We ran r2SCAN+rVV10 on a film of tetragonal SrWO4(112) on tetragonal Ba2ZrS4(110) and found that its W_sep is 0.68 J m-2, its shortest film–substrate distance is 2.55 angstrom and its potential step due to the interface dipole is 0.21 eV. When the ZnO(0001)/TaS2 interface is calculated with r2SCAN meta-GGA, the interfacial energy is -0.53 J m-2.